First-principles data

- Ge3N4 in I-43d: revPBE+D3(BJ) calculated minimum vertical band gap 1.804 eV